Computed values

A Si atom (bonded to 1 O at 1.65 Å, 1 N at 1.79 Å and 2 Si at 2.35 to 2.37 Å; 0.4 Å into the Si from the interface) in a stack of SiO2/Si(001) system with nitrogen incorporation was studied in r2SCAN ΔSCF on HSE06 geometries (remark: atoms' shifts narrowly missed their lab check; one small model of the interface; the frozen core made Si's shifts 12% too large in test molecules), where its Si 2p binding energy shift relative to the average inside the Si layer equals 1.83 eV.
B on C's site next to O on C's site in 4H-SiC (P63mc) (4H polytype, charge -1, on the C site with 4 Si at 1.89 Å, atom: Si with 2 C at 1.88 to 1.89 Å and 1 B at 1.99 Å, 2.0 Å from the defect) was studied in HSE06 ΔSCF on r2SCAN geometries (remark: such values missed their lab check; the frozen core may make Si's shifts 10 to 20% too large), where its Si 2p core-level shift relative to the same site in the perfect crystal equals -1.59 eV and its ΔEB(Si 2p) relative to the perfect-crystal Si site average equals -1.57 eV.